{"compound": "hexagonal LaPtPdIn(11-20) surface", "space_group": "P-6m2, #187", "system": "6.9 Å thick film", "method": "GGA-PBEsol", "E_surf [J m⁻²]": 1.18}
{"compound": "RuSbAs", "space_group": "P21/c", "system": "(100) surface, 10.8 Å film", "method": "DFT-LDA", "remark": "doubtful: it includes the strain energy of another functional's geometry", "E_surf [J m⁻²]": 1.39}